crystal; system; method; remark; result
two-atom system of uncharged Cs and Au in free space; lowest state found, referenced to the free atoms; scalar-relativistic r2SCAN; not checked against measurements; "interaction potential at an internuclear distance of 1.5 Å 39.60 eV; interaction potential at an internuclear distance of 1.6 Å 25.56 eV; interaction potential at an internuclear distance of 1.8 Å 9.985 eV; interaction potential at an internuclear distance of 2 Å 2.977 eV; interaction potential at an internuclear distance of 2.2 Å -0.252 eV; interaction potential at an internuclear distance of 2.4 Å -1.792 eV"
an isolated pair of neutral Ge and W atoms; lowest electronic state found, relative to the separate atoms; scalar-relativistic LDA; not checked against measurements; "interaction potential at an internuclear distance of 0.35 Å 8178.3 eV; interaction potential at an internuclear distance of 0.4 Å 5538.0 eV; interaction potential at an internuclear distance of 0.45 Å 3885.5 eV; interaction potential at an internuclear distance of 0.5 Å 2792.0 eV; interaction potential at an internuclear distance of 0.6 Å 1472.3 eV; interaction potential at an internuclear distance of 0.7 Å 803.4 eV"
two-atom system of uncharged Ga and Ir in free space; lowest state found, referenced to the free atoms; scalar-relativistic LDA; "not checked against measurements; lacks spin-orbit coupling, which matters here"; "interaction potential at an internuclear distance of 1 Å 172.9 eV; interaction potential at an internuclear distance of 1.1 Å 106.8 eV; interaction potential at an internuclear distance of 1.2 Å 65.86 eV; interaction potential at an internuclear distance of 1.3 Å 40.03 eV; interaction potential at an internuclear distance of 1.4 Å 23.51 eV; interaction potential at an internuclear distance of 1.5 Å 12.89 eV"
two-atom system of uncharged Ar and Ti in free space; lowest state found, referenced to the free atoms; scalar-relativistic MP2; not checked against measurements; "interaction potential at an internuclear distance of 0.2 Å 7684.4 eV; interaction potential at an internuclear distance of 0.25 Å 4937.2 eV; interaction potential at an internuclear distance of 0.3 Å 3254.5 eV; interaction potential at an internuclear distance of 0.35 Å 2225.8 eV; interaction potential at an internuclear distance of 0.4 Å 1580.3 eV; interaction potential at an internuclear distance of 0.45 Å 1151.4 eV"
two-atom system of uncharged Si and Xe in free space; lowest state found, referenced to the free atoms; scalar-relativistic MP2; not checked against measurements; "interaction potential at an internuclear distance of 1.6 Å 17.61 eV; interaction potential at an internuclear distance of 1.8 Å 8.313 eV; interaction potential at an internuclear distance of 2 Å 3.850 eV; interaction potential at an internuclear distance of 2.2 Å 1.724 eV; interaction potential at an internuclear distance of 2.4 Å 0.713 eV; interaction potential at an internuclear distance of 2.6 Å 0.237 eV"
an isolated pair of neutral Sr and Cs atoms; lowest electronic state found, relative to the separate atoms; scalar-relativistic PBE0; not checked against measurements; "interaction potential at an internuclear distance of 1.4 Å 71.13 eV; interaction potential at an internuclear distance of 1.5 Å 51.92 eV; interaction potential at an internuclear distance of 1.6 Å 37.80 eV; interaction potential at an internuclear distance of 1.8 Å 20.61 eV; interaction potential at an internuclear distance of 2 Å 11.54 eV; interaction potential at an internuclear distance of 2.2 Å 6.653 eV"
two-atom system of uncharged Mg and W in free space; lowest state found, referenced to the free atoms; scalar-relativistic ωB97M-V; not checked against measurements; "interaction potential at an internuclear distance of 0.6 Å 702.2 eV; interaction potential at an internuclear distance of 0.7 Å 408.4 eV; interaction potential at an internuclear distance of 0.8 Å 254.3 eV"
two-atom system of uncharged Ti and Rh in free space; lowest state found, referenced to the free atoms; scalar-relativistic ωB97M-V; not checked against measurements; "interaction potential at an internuclear distance of 1.2 Å 34.43 eV; interaction potential at an internuclear distance of 1.3 Å 18.56 eV; interaction potential at an internuclear distance of 1.4 Å 8.903 eV; interaction potential at an internuclear distance of 1.5 Å 3.078 eV; interaction potential at an internuclear distance of 1.6 Å -0.310 eV; interaction potential at an internuclear distance of 1.8 Å -3.044 eV"
an isolated pair of neutral Cl and Lu atoms; lowest electronic state found, relative to the separate atoms; scalar-relativistic r2SCAN; not checked against measurements; "interaction potential at an internuclear distance of 1.3 Å 34.64 eV; interaction potential at an internuclear distance of 1.4 Å 21.53 eV; interaction potential at an internuclear distance of 1.5 Å 12.57 eV; interaction potential at an internuclear distance of 1.6 Å 6.351 eV; interaction potential at an internuclear distance of 1.8 Å -0.925 eV; interaction potential at an internuclear distance of 2 Å -4.188 eV"
two-atom system of uncharged Co and Ge in free space; lowest state found, referenced to the free atoms; scalar-relativistic PBE0; not checked against measurements; "interaction potential at an internuclear distance of 1.2 Å 35.27 eV; interaction potential at an internuclear distance of 1.3 Å 21.24 eV; interaction potential at an internuclear distance of 1.4 Å 12.60 eV; interaction potential at an internuclear distance of 1.5 Å 6.971 eV; interaction potential at an internuclear distance of 1.6 Å 3.271 eV; interaction potential at an internuclear distance of 1.8 Å -0.483 eV"
two-atom system of uncharged Sn and Pb in free space; lowest state found, referenced to the free atoms; scalar-relativistic r2SCAN; not checked against measurements; "interaction potential at an internuclear distance of 0.9 Å 560.9 eV; interaction potential at an internuclear distance of 1 Å 356.7 eV; interaction potential at an internuclear distance of 1.1 Å 227.3 eV"
two-atom system of uncharged Mg and Ca in free space; lowest state found, referenced to the free atoms; scalar-relativistic Hartree-Fock; not checked against measurements; "interaction potential at an internuclear distance of 0.125 Å 11927.0 eV; interaction potential at an internuclear distance of 0.15 Å 8700.2 eV; interaction potential at an internuclear distance of 0.2 Å 5019.4 eV; interaction potential at an internuclear distance of 0.25 Å 3150.5 eV; interaction potential at an internuclear distance of 0.3 Å 2130.1 eV; interaction potential at an internuclear distance of 0.35 Å 1533.3 eV"
two-atom system of uncharged Si and Ta in free space; lowest state found, referenced to the free atoms; scalar-relativistic LDA; "not checked against measurements; lacks spin-orbit coupling, which matters here"; "interaction potential at an internuclear distance of 1.5 Å 9.724 eV; interaction potential at an internuclear distance of 1.6 Å 4.519 eV; interaction potential at an internuclear distance of 1.8 Å -1.319 eV; interaction potential at an internuclear distance of 2 Å -3.765 eV; interaction potential at an internuclear distance of 2.2 Å -4.403 eV"
two-atom system of uncharged Cr and Pb in free space; lowest state found, referenced to the free atoms; scalar-relativistic ωB97M-V; "not checked against measurements; lacks spin-orbit coupling, which matters here"; "interaction potential at an internuclear distance of 1 Å 191.0 eV; interaction potential at an internuclear distance of 1.1 Å 127.7 eV; interaction potential at an internuclear distance of 1.2 Å 86.17 eV; interaction potential at an internuclear distance of 1.3 Å 57.95 eV; interaction potential at an internuclear distance of 1.4 Å 38.37 eV; interaction potential at an internuclear distance of 1.5 Å 25.29 eV"
two-atom system of uncharged P and Cu in free space; lowest state found, referenced to the free atoms; scalar-relativistic LDA; not checked against measurements; "interaction potential at an internuclear distance of 0.2 Å 8275.5 eV; interaction potential at an internuclear distance of 0.25 Å 5184.7 eV; interaction potential at an internuclear distance of 0.3 Å 3385.4 eV; interaction potential at an internuclear distance of 0.35 Å 2278.7 eV; interaction potential at an internuclear distance of 0.4 Å 1577.3 eV; interaction potential at an internuclear distance of 0.45 Å 1127.9 eV"
two-atom system of uncharged H and Se in free space; lowest state found, referenced to the free atoms; scalar-relativistic PBE0; not checked against measurements; "interaction potential at an internuclear distance of 0.6 Å 47.32 eV; interaction potential at an internuclear distance of 0.7 Å 27.05 eV; interaction potential at an internuclear distance of 0.8 Å 14.58 eV; interaction potential at an internuclear distance of 0.9 Å 6.925 eV; interaction potential at an internuclear distance of 1 Å 2.265 eV; interaction potential at an internuclear distance of 1.1 Å -0.510 eV"